DFT results

We ran HSE06 on CsLi₂BiBr₆ (space group No. 148) and found that its lattice constant a is 7.039 Å, its c-axis length is 26.28 Å, its calculated density is 3.689 g/cm^3, its average nearest-neighbour interatomic distance is 2.842 Å and its minimum nearest-neighbour distance is 2.737 Å. When PdAu₆Al (space group No. 69) is calculated with HSE06, the density of states within about 0.4 eV of the Fermi energy is 0.260 states/eV per atom.